Computed values

| crystal | space group | system | theory | result |
|---|---|---|---|---|
| AlB2-type MgB2 | P6/mmm | Sc substituting for Mg, 1 in 24 | BEEF-vdW | substitution energy -2.1 eV |
| La2Ni3Si2 | #12 | (001) surface plane, 5.9 Å thick film | HSE12 | work function 3.4 eV |